* amorphous Si3N4 with 4.3 F and 4.3 NH per nm², C atom (bonded to H and 2 C; one of 3 alike) of intact adsorbed pyridine, coverage 0.86 per nm²: PBEsol ΔSCF on r2SCAN+rVV10 geometries (remark: its lab check passed, but had no case like this; one small patch, and a learned potential made the glass; the surface is metastable, as it has a lower form; less sure, as electrons probably drifted into a level that the hole pulls down) EB(C 1s) (adsorbate-free surface E_vac = 0, calibrated to one experimental line) 291.21 eV
* Ru(0001)-(2×2) with 0.25 ML of O in hcp sites, C atom (in C6H6, which has no bond to the surface; bonded to H and 2 C; one of 6 alike) of reacted (benzene)(1,3-cyclohexadiene)ruthenium (split into C6H8Ru (on O and Ru) and C6H6 (with no bond to the surface)), adsorbate coverage of 0.99 per nm²: r2SCAN ΔSCF on r2SCAN+rVV10 geometries (remark: its lab check passed, but had no case like this; other products may be lower; a charge-transfer final state, so the main line may lie higher) EB(C 1s) (EF = 0, calibrated to one experimental line) 284.25 eV
* fluorinated (-111) facet of m-HfO2 (θ_F = 18.3 nm⁻²), C atom (bonded to 2 O and C) of intact adsorbed EtCOOH, adsorbate coverage of 0.76 per nm²: PBEsol ΔSCF on r2SCAN+rVV10 geometries (remark: its lab check passed, but had no case like this; the surface is metastable, as it has a lower form; a bond of the surface opens; less sure, as electrons probably drifted into a level that the hole pulls down) EB(C 1s) (adsorbate-free surface E_vac = 0, calibrated to one experimental line) 295.79 eV
* hydroxylated α-quartz SiO2(0001) (9.7 geminal OH/nm²), C atom (in a molecule with no bond to the surface; bonded to 3 H and C) of intact adsorbed acetic acid, adsorbate coverage of 0.70 per nm²: HSE06 ΔSCF on r2SCAN+rVV10 geometries (remark: its lab check passed, but had no case like this) EB(C 1s) (adsorbate-free surface E_vac = 0, calibrated to one experimental line) 291.73 eV
* hydroxyl-covered (0001) face of alpha-Al2O3 bearing 15.3 bridged OH groups per square nanometre, C atom (in a molecule with no bond to the surface; bonded to H, 2 C and Ru; one of 5 alike) of intact adsorbed (2,4-dimethylpentadienyl)(ethylcyclopentadienyl)ruthenium, adsorbate coverage of 0.73 per nm²: PBEsol ΔSCF on r2SCAN+rVV10 geometries (remark: its lab check passed, but had no case like this) EB(C 1s) (adsorbate-free surface E_vac = 0, calibrated to one experimental line) 289.11 eV